Computed values

1. Zr3Ti3CoSe2 [P-62m]: WC density of states within about 0.4 eV of the Fermi energy 0.828 states/eV per atom
2. orthorhombic Cd$_{3}$HgTe$_{4}$ [Amm2]: hybrid DFT (HSE06) calculated bandgap energy 1.2 eV; vs observed: Cd0.75Hg0.25Te (alloy, F-43m): optical gap 1.15 eV (film, electrodeposited as x = 0.72, annealed at 300 C with Hg loss, optical absorption)